First-principles data

crystal  symmetry  case  functional  result
Cr2GeO6  Cmmm  (010) surface  DFT (r2SCAN)  surface energy 1.1 J/m2
La3SbO7  Cmcm  -  hybrid DFT (HSE06)  formation energy -3.0 eV/atom